DFT results

Calculations on Si–N bond cleavage in Si(CH2SiH3)(OH)2-NHSiH3 (a cluster model of SiCN) by OH⁻ in aqueous solution (3 added explicit waters, c(etchant) = 1 mol/L, along the associative path) with ωB97M-V/C-PCM//B3LYP-D4 (remark: this method missed its lab check) yield a Gibbs free energy of the reactant complex relative to the separated reactants at 25 °C of -9.9 kJ mol⁻¹, an activation free energy from the separated reactants to the first transition state (Si–O bond formation) at 25 °C of 45.7 kJ mol⁻¹, a Gibbs free energy of the intermediate (adduct) relative to the separated reactants at 25 °C of 24.7 kJ mol⁻¹, a G_rel of transition state 2 (H transfer and Si–N bond rupture, 25 °C, zero at the isolated reactants) of 61.3 kJ mol⁻¹ and a Gibbs free energy change from the separated reactants to the product complex at 25 °C of -38.7 kJ mol⁻¹.
With LC-ωPBE-D3(BJ)/SMD//B3LYP-D4, we obtain for the aqueous etch step in which HF and H3O⁺ together break the Si-O bond of the Sn-silicate cluster Si(OH)3-OSn(OH)3 (extra explicit H2O: 3, etchant: 1 mol/L, preassociated, mechanism: associative) (remark: this method missed its lab check; includes the metal's uptake of water; the metal may hold too few waters; forms with a further bridge, which can be much lower, were left out) a Gibbs free energy of the reactant complex relative to the separated reactants at 25 °C of -63.9 kJ mol⁻¹, a G(TS1) − G(separated reactants) for Si–F bond formation with H transfer at 25 °C of -17.4 kJ mol⁻¹, a relative Gibbs energy of intermediate 1 (adduct, 25 °C, separated reactants = 0) of -31.8 kJ mol⁻¹, a Gibbs free energy of TS2 (2 H transfers) relative to the separated reactants at 25 °C of -24.1 kJ mol⁻¹, a free energy of intermediate 2 (an adduct) with respect to the isolated reactants at 25 °C of -50.8 kJ mol⁻¹ and a G_rel of the 3rd TS (Si-O bond-breaking step, T = 25 °C, zero at isolated reactants) of -30.4 kJ mol⁻¹.
With ωB97M-V/C-PCM//B3LYP-D4, we obtain for Si–O bond cleavage in Si(OH)F2-OSiH3 (a cluster model of SiO2) by HF2⁻ in aqueous solution (6 added explicit waters, c(etchant) = 1 mol/L, along the associative path) (remark: this method missed its lab check) a Gibbs free energy of the reactant complex relative to the separated reactants at 25 °C of 18.5 kJ mol⁻¹, an activation free energy from the separated reactants to the first transition state (Si–F bond formation) at 25 °C of 25.1 kJ mol⁻¹, a relative Gibbs energy of intermediate 1 (adduct, 25 °C, separated reactants = 0) of -0.6 kJ mol⁻¹, a G(TS2) − G(separated reactants) for the Si–F bond-forming and H-transfer step at 25 °C of 35.0 kJ mol⁻¹, a free energy of intermediate 2 (an adduct) with respect to the isolated reactants at 25 °C of 9.0 kJ mol⁻¹ and a G(INT3, adduct) − G(separated reactants) at 25 °C of -1.2 kJ mol⁻¹.
Calculations on the aqueous cleavage of the Si-O bond of Si(OSiH3)F2-OSiH3 (a cluster model of SiO2) by OH⁻ (3 further explicit waters, etchant at 1 mol/L, associative path) with ωB97M-V/SMD//B3LYP-D4 (remark: this method missed its lab check) yield a Gibbs free energy of the reactant complex relative to the separated reactants at 25 °C of 31.3 kJ mol⁻¹, a G(TS1) − G(separated reactants) for Si–O bond formation with H transfer at 25 °C of 35.4 kJ mol⁻¹, a Gibbs free energy of the intermediate (adduct) relative to the separated reactants at 25 °C of -57.7 kJ mol⁻¹, a Gibbs free energy of TS2 (Si–O bond cleavage) relative to the separated reactants at 25 °C of 7.9 kJ mol⁻¹ and a Gibbs free energy change from the separated reactants to the product complex at 25 °C of -45.3 kJ mol⁻¹.
Calculations on the aqueous cleavage of the V-O bond of VO(OH)2-OVO(OH)2 (a cluster model of V2O5) by HF2⁻ (3 further explicit waters, etchant at 1 mol/L, a path on which the metal first binds the new group) with ωB97M-V/C-PCM//B3LYP-D4 (remark: this method missed its lab check; includes the metal's uptake of water; the metal may hold too few waters; forms with a further bridge, which can be much lower, were left out) yield a Gibbs free energy of the reactant complex relative to the separated reactants at 25 °C of 17.7 kJ mol⁻¹, a G(TS1) − G(separated reactants) for V–F bond formation with H transfer at 25 °C of 52.1 kJ mol⁻¹, a G(first intermediate) − G(separated reactants) at 25 °C (intermediate with the bond intact and a new non-water group on the metal) of -2.0 kJ mol⁻¹, a G(TS2) − G(separated reactants) for the V–F bond-forming and H-transfer step at 25 °C of 16.1 kJ mol⁻¹, a ΔG(separated reactants → Int2) at 25 °C, with the bond still intact and a new ligand other than water on the metal of 15.1 kJ mol⁻¹ and a G_rel of the 3rd TS (V-O bond-breaking step, T = 25 °C, zero at isolated reactants) of 19.4 kJ mol⁻¹.
With r2SCAN-D4/SMD//B3LYP-D4, we obtain for the aqueous cleavage of the Si-O bond of Si(NHSiH3)2(OH)-OSiH3 (a cluster model of silicon oxynitride) by HF2⁻ (3 further explicit waters, etchant at 1 mol/L, associative path) (remark: this method missed its lab check) a Gibbs free energy of the reactant complex relative to the separated reactants at 25 °C of 13.7 kJ mol⁻¹, an activation free energy from the separated reactants to the first transition state (Si–F bond formation) at 25 °C of 40.6 kJ mol⁻¹, a Gibbs free energy of the intermediate (adduct) relative to the separated reactants at 25 °C of 21.3 kJ mol⁻¹, a G_rel of transition state 2 (H transfer and Si–O bond rupture, 25 °C, zero at the isolated reactants) of 37.7 kJ mol⁻¹ and a Gibbs free energy change from the separated reactants to the product complex at 25 °C of 0.8 kJ mol⁻¹.
Calculations on the aqueous cleavage of the Ge-O bond of Ge(OH)3-OSi(OH)3 (a cluster model of SiGe's oxide) by H2O2 (keeping its O-O bond) (3 added explicit waters, c(etchant) = 1 mol/L, along the associative path) with PBE0-D3(BJ)/SMD//B3LYP-D4 (remark: this method missed its lab check) yield a Gibbs free energy of the reactant complex relative to the separated reactants at 25 °C of 4.9 kJ mol⁻¹, a G(TS1) − G(separated reactants) for Ge–O bond formation with H transfer at 25 °C of 46.7 kJ mol⁻¹, a relative Gibbs energy of intermediate 1 (adduct, 25 °C, separated reactants = 0) of 44.9 kJ mol⁻¹, a ΔG(separated reactants → TS2) at 25 °C (H transfer) of 44.9 kJ mol⁻¹, a free energy of intermediate 2 (an adduct) with respect to the isolated reactants at 25 °C of 45.4 kJ mol⁻¹ and a G_rel of the 3rd TS (Ge-O bond-breaking step, T = 25 °C, zero at isolated reactants) of 53.6 kJ mol⁻¹.
Calculations on the aqueous cleavage of the Si-O bond of Si(OH)3-OSiH3 (a cluster model of SiO2) by H2PO4⁻ (3 further explicit waters, etchant at 1 mol/L, associative path) with r2SCAN-D4/SMD//B3LYP-D4 (remark: this method missed its lab check) yield a Gibbs free energy of the reactant complex relative to the separated reactants at 25 °C of -2.5 kJ mol⁻¹, an activation free energy from the separated reactants to the first transition state (Si–O bond formation) at 25 °C of 29.7 kJ mol⁻¹, a relative Gibbs energy of intermediate 1 (adduct, 25 °C, separated reactants = 0) of 28.8 kJ mol⁻¹, a ΔG(separated reactants → TS2) at 25 °C (H transfer) of 51.9 kJ mol⁻¹, a free energy of intermediate 2 (an adduct) with respect to the isolated reactants at 25 °C of 56.2 kJ mol⁻¹ and a Gibbs free energy change from the separated reactants to the product complex at 25 °C of 7.1 kJ mol⁻¹.